Relaxed structures from a DFT study of Al at the Σ5 (210)[001] symmetric tilt grain boundary in bcc W

They can include metastable forms and reference structures, such as a clean host or a free molecule. Learned potentials proposed many of the starting structures, and made any amorphous part.

A periodic cell (1 Al and 145 W atoms), relaxed in r2SCAN with the first 21 atoms held:
146
Lattice="12.676 0 0 0 7.0861 0 0 0 26.4684" pbc="T T T"
W 3.169 1.642 0
W 10.769 1.749 0.143
W 0.669 1.755 0.319
W 5.544 4.136 1.034
W 2.366 4.169 1.057
W 8.754 4.179 1.052
W 11.907 4.211 1.064
W 7.132 6.47 1.429
W 4.016 6.428 1.463
W 10.299 6.393 1.517
W 0.834 6.362 1.565
W 5.504 6.362 24.903
W 2.322 6.428 25.006
W 8.715 6.393 24.951
W 11.882 6.47 25.039
W 0.794 4.136 25.435
W 3.972 4.169 25.412
W 7.107 4.211 25.404
W 10.26 4.179 25.416
W 5.669 1.755 26.15
W 8.245 1.749 26.325
W 5.566 1.444 2.297
W 8.788 1.416 2.394
W 2.385 1.396 2.485
W 11.905 1.382 2.523
W 0.803 3.532 3.139
W 3.97 3.546 3.104
W 10.341 3.544 3.121
W 7.162 3.55 3.094
W 5.574 5.702 3.704
W 8.741 5.695 3.743
W 2.4 5.681 3.764
W 11.907 5.677 3.785
W 0.815 0.694 4.529
W 3.995 0.702 4.481
W 7.154 0.707 4.457
W 10.318 0.7 4.514
W 2.399 2.837 5.236
W 5.571 2.84 5.182
W 8.74 2.839 5.207
W 11.906 2.839 5.261
W 0.817 4.97 5.916
W 3.987 4.967 5.878
W 7.156 4.973 5.87
W 10.323 4.967 5.9
W 5.572 0.007 6.577
W 8.739 0.005 6.606
W 2.403 7.085 6.622
W 11.905 7.081 6.649
W 3.985 2.121 7.329
W 7.155 2.122 7.312
W 0.815 2.119 7.351
W 10.322 2.12 7.353
W 2.404 4.248 8.01
W 5.57 4.25 7.97
W 11.906 4.247 8.043
W 8.738 4.251 7.995
W 3.986 6.391 8.709
W 7.154 6.396 8.7
W 10.332 6.385 8.747
W 0.816 6.392 8.778
W 2.407 1.398 9.492
W 5.573 1.409 9.452
W 8.733 1.403 9.476
W 11.901 1.385 9.528
W 0.821 3.532 10.126
W 10.305 3.548 10.127
W 4 3.55 10.103
W 7.137 3.559 10.094
W 5.564 5.71 10.71
W 8.719 5.693 10.749
W 2.468 5.673 10.799
W 11.88 5.629 10.926
W 3.899 0.697 11.711
W 7.161 0.731 11.67
W 10.403 0.657 11.761
Al 0.79 0.638 11.989
W 5.557 2.888 12.168
W 8.7 2.918 12.174
W 2.416 2.982 12.19
W 11.881 2.996 12.202
W 6.995 5.329 12.91
W 4.425 5.361 13.09
W 9.479 5.422 13.239
W 1.903 5.355 13.326
W 11.977 5.304 13.558
W 0.776 2.866 14.3
W 3.918 2.92 14.288
W 7.129 2.945 14.264
W 10.312 2.9 14.292
W 5.552 0.612 14.662
W 8.652 0.651 14.694
W 2.396 0.699 14.806
W 11.82 0.726 14.849
W 7.11 5.64 15.527
W 3.886 5.665 15.635
W 0.77 5.723 15.742
W 10.285 5.69 15.725
W 5.514 3.535 16.328
W 8.706 3.538 16.336
W 2.332 3.551 16.363
W 11.872 3.566 16.375
W 7.101 1.383 16.94
W 0.764 1.415 17.035
W 3.931 1.393 16.977
W 10.278 1.407 17.007
W 5.52 6.379 17.695
W 8.68 6.386 17.719
W 2.352 6.386 17.754
W 11.861 6.391 17.772
W 3.934 4.247 18.446
W 7.105 4.247 18.42
W 10.275 4.25 18.475
W 0.765 4.252 18.497
W 2.352 2.12 19.14
W 5.521 2.117 19.108
W 8.688 2.12 19.12
W 11.857 2.123 19.155
W 3.935 7.084 19.838
W 7.104 7.082 19.816
W 0.765 0.006 19.893
W 10.273 0.004 19.867
W 2.352 4.968 20.588
W 5.521 4.967 20.552
W 8.689 4.97 20.568
W 11.859 4.971 20.601
W 3.938 2.836 21.231
W 7.105 2.839 21.207
W 0.766 2.841 21.287
W 10.27 2.839 21.262
W 5.522 0.695 21.936
W 2.343 0.701 21.988
W 8.694 0.699 21.958
W 11.859 0.708 22.012
W 3.939 5.683 22.701
W 7.106 5.677 22.682
W 10.274 5.695 22.728
W 0.766 5.704 22.765
W 5.535 3.531 23.331
W 8.673 3.545 23.347
W 2.368 3.547 23.365
W 11.852 3.55 23.376
W 7.107 1.382 23.946
W 3.952 1.397 23.984
W 10.223 1.416 24.074
W 0.773 1.444 24.173

A slab (1 Al and 145 W atoms), relaxed in r2SCAN with the first 21 atoms held:
146
Lattice="12.676 0 0 0 7.0861 0 0 0 38.6" pbc="T T F"
W 5.509 6.376 17.733
W 2.324 6.441 17.822
W 8.72 6.402 17.778
W 11.882 6.481 17.849
W 0.792 4.147 18.247
W 3.969 4.187 18.225
W 7.107 4.219 18.223
W 10.26 4.182 18.231
W 5.672 1.766 18.973
W 8.247 1.747 19.135
W 3.168 1.678 19.284
W 10.762 1.746 19.426
W 0.662 1.762 19.589
W 5.533 4.149 20.318
W 2.357 4.187 20.337
W 8.745 4.184 20.334
W 11.898 4.22 20.34
W 4.002 6.439 20.74
W 7.122 6.482 20.714
W 0.82 6.38 20.831
W 10.286 6.406 20.784
W 2.315 4.892 6.498
W 11.898 4.892 6.499
W 0.769 2.869 7.104
W 3.87 2.887 7.123
W 10.345 2.886 7.126
W 7.111 2.756 7.166
W 2.37 0.752 7.742
W 5.526 0.809 7.741
W 8.691 0.807 7.744
W 11.845 0.753 7.747
W 0.769 5.678 8.385
W 3.94 5.687 8.372
W 10.276 5.686 8.376
W 7.108 5.757 8.456
W 5.527 3.581 9.097
W 8.69 3.579 9.101
W 2.354 3.549 9.158
W 11.861 3.55 9.162
W 0.769 1.403 9.836
W 3.948 1.425 9.826
W 7.109 1.435 9.846
W 10.268 1.425 9.831
W 5.532 6.387 10.514
W 8.686 6.387 10.517
W 2.364 6.382 10.55
W 11.849 6.383 10.556
W 3.946 4.27 11.245
W 0.768 4.275 11.271
W 7.109 4.264 11.25
W 10.27 4.27 11.254
W 5.522 2.142 11.943
W 8.697 2.142 11.949
W 2.348 2.139 11.965
W 11.866 2.14 11.97
W 7.112 0.012 12.647
W 0.766 0.02 12.688
W 3.929 0.016 12.656
W 10.286 0.018 12.669
W 2.349 4.985 13.395
W 5.522 4.99 13.37
W 8.697 4.991 13.38
W 11.864 4.986 13.402
W 3.936 2.86 14.046
W 7.109 2.86 14.031
W 0.768 2.86 14.087
W 10.279 2.861 14.067
W 2.342 0.715 14.797
W 5.521 0.713 14.758
W 8.703 0.716 14.775
W 11.864 0.72 14.816
W 3.937 5.7 15.516
W 7.11 5.697 15.503
W 10.28 5.709 15.537
W 0.767 5.718 15.569
W 5.536 3.551 16.15
W 2.37 3.56 16.175
W 8.675 3.562 16.162
W 11.854 3.562 16.184
W 3.956 1.412 16.801
W 7.11 1.401 16.758
W 10.229 1.432 16.882
W 0.779 1.456 16.979
W 5.546 1.457 21.584
W 8.774 1.431 21.678
W 2.374 1.412 21.763
W 11.896 1.401 21.803
W 0.793 3.546 22.412
W 3.958 3.564 22.393
W 7.148 3.558 22.374
W 10.328 3.562 22.405
W 2.39 5.699 23.047
W 5.561 5.717 22.994
W 8.723 5.708 23.026
W 11.895 5.694 23.06
W 7.14 0.719 23.749
W 0.807 0.712 23.809
W 3.985 0.712 23.762
W 10.303 0.71 23.784
W 2.391 2.856 24.52
W 5.56 2.856 24.475
W 8.725 2.855 24.493
W 11.896 2.858 24.535
W 0.806 4.983 25.185
W 3.977 4.985 25.177
W 7.14 4.978 25.152
W 10.308 4.986 25.187
W 2.395 0.012 25.907
W 5.563 0.015 25.875
W 8.717 0.014 25.889
W 11.895 0.012 25.916
W 0.807 2.142 26.625
W 3.979 2.129 26.6
W 7.141 2.143 26.606
W 10.306 2.129 26.607
W 2.39 4.267 27.317
W 5.558 4.266 27.292
W 8.724 4.267 27.298
W 11.898 4.266 27.325
W 0.806 6.379 28.034
W 3.966 6.383 28.032
W 7.14 6.379 27.979
W 10.319 6.383 28.04
W 2.386 1.419 28.741
W 5.561 1.413 28.733
W 8.721 1.413 28.738
W 11.902 1.419 28.747
W 3.975 3.543 29.402
W 10.31 3.542 29.407
W 7.142 3.561 29.433
W 0.805 3.586 29.458
W 5.542 5.688 30.132
W 8.742 5.688 30.135
W 2.377 5.695 30.197
W 11.909 5.695 30.2
W 7.143 0.673 30.849
W 0.804 0.787 30.814
W 3.957 0.792 30.837
W 10.329 0.792 30.844
W 2.441 2.889 31.447
W 11.846 2.889 31.449
W 5.588 2.828 31.456
W 8.696 2.828 31.458
W 4.066 4.885 32.038
W 10.221 4.886 32.04
Al 7.14 4.953 32.197

A slab (1 Al and 146 W atoms), relaxed in r2SCAN with the first 21 atoms held:
147
Lattice="12.676 0 0 0 7.0861 0 0 0 38.6" pbc="T T F"
W 5.509 6.376 17.733
W 2.324 6.441 17.822
W 8.72 6.402 17.778
W 11.882 6.481 17.849
W 0.792 4.147 18.247
W 3.969 4.187 18.225
W 7.107 4.219 18.223
W 10.26 4.182 18.231
W 5.672 1.766 18.973
W 8.247 1.747 19.135
W 3.168 1.678 19.284
W 10.762 1.746 19.426
W 0.662 1.762 19.589
W 5.533 4.149 20.318
W 2.357 4.187 20.337
W 8.745 4.184 20.334
W 11.898 4.22 20.34
W 4.002 6.439 20.74
W 7.122 6.482 20.714
W 0.82 6.38 20.831
W 10.286 6.406 20.784
W 2.315 4.891 6.498
W 11.898 4.891 6.499
W 0.769 2.868 7.104
W 3.87 2.886 7.124
W 10.345 2.885 7.126
W 7.111 2.755 7.166
W 2.369 0.751 7.742
W 5.526 0.808 7.741
W 8.691 0.806 7.744
W 11.845 0.752 7.747
W 0.769 5.677 8.386
W 3.94 5.686 8.373
W 10.276 5.685 8.377
W 7.108 5.756 8.457
W 5.527 3.58 9.098
W 8.69 3.579 9.101
W 2.354 3.548 9.159
W 11.861 3.549 9.162
W 0.769 1.402 9.837
W 3.948 1.424 9.826
W 7.109 1.434 9.847
W 10.268 1.425 9.831
W 5.532 6.387 10.514
W 8.686 6.386 10.518
W 2.364 6.382 10.551
W 11.849 6.382 10.556
W 3.946 4.269 11.245
W 0.768 4.274 11.271
W 7.109 4.264 11.251
W 10.27 4.269 11.254
W 5.522 2.141 11.943
W 8.697 2.142 11.949
W 2.348 2.138 11.966
W 11.865 2.14 11.97
W 7.112 0.012 12.647
W 0.766 0.02 12.689
W 3.929 0.015 12.656
W 10.286 0.018 12.669
W 2.349 4.985 13.395
W 5.522 4.989 13.37
W 8.697 4.99 13.38
W 11.864 4.986 13.402
W 3.936 2.86 14.046
W 7.109 2.86 14.032
W 0.768 2.859 14.088
W 10.279 2.861 14.067
W 2.342 0.715 14.797
W 5.521 0.713 14.758
W 8.703 0.715 14.775
W 11.864 0.72 14.816
W 3.937 5.699 15.517
W 7.11 5.696 15.503
W 10.28 5.709 15.538
W 0.767 5.718 15.569
W 5.537 3.551 16.15
W 2.37 3.56 16.175
W 8.675 3.562 16.162
W 11.854 3.562 16.184
W 3.955 1.412 16.801
W 7.11 1.4 16.758
W 10.23 1.431 16.882
W 0.779 1.457 16.979
W 5.548 1.456 21.584
W 8.774 1.431 21.679
W 2.374 1.413 21.762
W 11.896 1.401 21.802
W 0.793 3.549 22.412
W 3.959 3.562 22.39
W 7.148 3.559 22.377
W 10.329 3.561 22.402
W 2.392 5.7 23.045
W 5.562 5.717 22.993
W 8.723 5.708 23.025
W 11.895 5.696 23.058
W 7.14 0.72 23.748
W 0.808 0.715 23.806
W 3.988 0.715 23.763
W 10.301 0.713 23.785
W 2.392 2.859 24.516
W 5.561 2.86 24.476
W 8.725 2.86 24.494
W 11.895 2.861 24.532
W 0.807 4.985 25.186
W 3.98 4.985 25.172
W 7.141 4.984 25.16
W 10.307 4.987 25.183
W 2.399 0.016 25.905
W 5.565 0.021 25.875
W 8.716 0.02 25.89
W 11.893 0.015 25.915
W 0.807 2.144 26.629
W 3.98 2.136 26.602
W 7.141 2.141 26.599
W 10.306 2.136 26.609
W 2.392 4.272 27.311
W 5.558 4.271 27.3
W 8.726 4.271 27.306
W 11.897 4.271 27.318
W 0.807 6.383 28.015
W 3.978 6.383 28.017
W 7.141 6.38 28.009
W 10.309 6.384 28.025
W 2.388 1.424 28.746
W 5.557 1.415 28.742
W 8.727 1.415 28.747
W 11.902 1.423 28.751
W 3.977 3.548 29.407
W 10.31 3.547 29.412
W 7.143 3.551 29.41
W 0.806 3.574 29.455
W 2.404 5.71 30.145
W 11.884 5.71 30.149
W 5.563 5.69 30.19
W 8.724 5.69 30.192
W 0.804 0.722 30.843
W 3.986 0.782 30.834
W 7.144 0.754 30.835
W 10.3 0.783 30.841
W 2.405 2.852 31.47
W 5.568 2.896 31.5
W 8.717 2.897 31.504
W 11.885 2.852 31.472
W 3.948 4.882 32.073
W 7.14 4.867 32.091
W 10.34 4.882 32.075
Al 0.809 4.938 32.187

A slab (1 Al and 145 W atoms), relaxed in r2SCAN with the first 21 atoms held:
146
Lattice="12.676 0 0 0 7.0861 0 0 0 38.6" pbc="T T F"
W 5.509 6.376 17.733
W 2.324 6.441 17.822
W 8.72 6.402 17.778
W 11.882 6.481 17.849
W 0.792 4.147 18.247
W 3.969 4.187 18.225
W 7.107 4.219 18.223
W 10.26 4.182 18.231
W 5.672 1.766 18.973
W 8.247 1.747 19.135
W 3.168 1.678 19.284
W 10.762 1.746 19.426
W 0.662 1.762 19.589
W 5.533 4.149 20.318
W 2.357 4.187 20.337
W 8.745 4.184 20.334
W 11.898 4.22 20.34
W 4.002 6.439 20.74
W 7.122 6.482 20.714
W 0.82 6.38 20.831
W 10.286 6.406 20.784
W 2.315 4.889 6.498
W 11.898 4.889 6.499
W 0.768 2.866 7.105
W 3.87 2.884 7.124
W 10.344 2.883 7.126
W 7.11 2.753 7.167
W 2.369 0.749 7.742
W 5.526 0.806 7.741
W 8.691 0.805 7.744
W 11.845 0.75 7.747
W 0.769 5.675 8.386
W 3.94 5.684 8.373
W 10.276 5.684 8.377
W 7.108 5.754 8.457
W 5.527 3.578 9.098
W 8.689 3.577 9.101
W 2.354 3.546 9.159
W 11.86 3.547 9.162
W 0.769 1.4 9.837
W 3.947 1.423 9.826
W 7.109 1.433 9.847
W 10.268 1.423 9.831
W 5.531 6.385 10.514
W 8.686 6.384 10.518
W 2.364 6.38 10.551
W 11.849 6.38 10.556
W 3.946 4.267 11.245
W 0.768 4.273 11.271
W 7.109 4.262 11.251
W 10.269 4.268 11.254
W 5.521 2.139 11.944
W 8.697 2.14 11.949
W 2.348 2.136 11.966
W 11.865 2.138 11.971
W 7.112 0.011 12.647
W 0.766 0.018 12.689
W 3.929 0.014 12.656
W 10.286 0.016 12.669
W 2.349 4.984 13.395
W 5.522 4.988 13.37
W 8.697 4.989 13.38
W 11.864 4.984 13.402
W 3.935 2.858 14.046
W 7.109 2.859 14.032
W 0.768 2.858 14.088
W 10.279 2.859 14.067
W 2.342 0.714 14.797
W 5.521 0.712 14.758
W 8.703 0.714 14.775
W 11.864 0.719 14.816
W 3.937 5.699 15.516
W 7.11 5.696 15.503
W 10.28 5.708 15.538
W 0.767 5.717 15.569
W 5.537 3.55 16.15
W 2.37 3.56 16.175
W 8.675 3.561 16.162
W 11.854 3.561 16.184
W 3.955 1.412 16.802
W 7.11 1.4 16.758
W 10.23 1.431 16.883
W 0.779 1.456 16.979
W 5.547 1.458 21.584
W 8.774 1.43 21.677
W 2.375 1.414 21.765
W 11.897 1.4 21.803
W 0.794 3.55 22.414
W 3.957 3.563 22.389
W 7.147 3.562 22.378
W 10.33 3.559 22.402
W 2.391 5.701 23.048
W 5.56 5.719 22.994
W 8.724 5.708 23.024
W 11.896 5.695 23.061
W 7.14 0.719 23.745
W 0.806 0.714 23.807
W 3.985 0.718 23.767
W 10.302 0.712 23.786
W 2.391 2.859 24.52
W 5.558 2.859 24.475
W 8.726 2.859 24.492
W 11.895 2.86 24.534
W 0.807 4.988 25.192
W 3.977 4.986 25.172
W 7.139 4.984 25.158
W 10.309 4.988 25.181
W 2.398 0.012 25.91
W 5.56 0.019 25.877
W 8.719 0.02 25.885
W 11.894 0.016 25.916
W 0.807 2.143 26.626
W 3.975 2.141 26.615
W 7.14 2.139 26.589
W 10.306 2.136 26.606
W 2.389 4.27 27.32
W 5.552 4.269 27.295
W 8.722 4.273 27.297
W 11.903 4.27 27.323
W 0.805 6.384 28.036
W 3.966 6.383 28.026
W 7.137 6.383 27.987
W 10.315 6.382 28.034
W 2.388 1.42 28.735
W 5.549 1.419 28.731
W 8.724 1.41 28.734
W 11.906 1.426 28.744
W 7.144 3.543 29.39
W 10.307 3.547 29.416
W 0.804 3.582 29.469
W 3.972 3.562 29.451
W 5.598 5.702 30.126
W 2.353 5.724 30.169
W 8.735 5.682 30.178
W 11.898 5.698 30.185
W 3.962 0.737 30.838
W 0.786 0.792 30.816
W 7.167 0.766 30.808
W 10.323 0.764 30.851
W 2.432 2.82 31.418
W 11.822 2.892 31.444
W 5.602 2.835 31.46
W 8.712 2.882 31.479
Al 4.031 4.934 32.12
W 7.098 4.859 32.065
W 10.244 4.927 32.072
